First-principles data

Within r²SCAN+rVV10, CsHfRbSe$_3$ (space group C2/c, No. 15) is found to have an energy above hull of 36 meV/atom, a cohesive energy of 4.29 eV/atom, a density of 4.98 g/cm³ and a formation energy with spin-orbit coupling of -1.559 eV/atom.
Within r²SCAN+rVV10, C10H10F2N2O4 (space group P21) is found to have an energy above hull of 303 meV/atom, a cohesive energy of 4.85 eV/atom and a density of 1.74 g/cm³.